{"formula": "ThCr2Si2-type SmCo2P2", "xc": "r²SCAN", "remark": "4f moments left out", "log moment slope with log volume": 0.91, "hydrostatic bulk modulus [GPa]": 139}